DFT results

Calculations on substitutional yttrium on an tungsten site in a-Ta$_{40}$W$_{35}$Si$_{25}$ (averaged over sites) with r2SCAN meta-GGA (remark: a learned potential made the glass) yield a Bader charge of Y of 1.28 e, a Bader atomic volume of Y of 13.3 Å^3, an Y magnetic moment of 0 Bohr magnetons and a first-neighbour distance of the Y atom of 2.60 Å.